With DFT (PBEsol), we obtain for the neutral point defect S_Ni in tetragonal NiCo2S4 [#141] (28 atoms/cell) a mean outward shift of the defect site's first shell of neighbours of 0.190 Å and a largest shift of a host atom of 0.227 Å.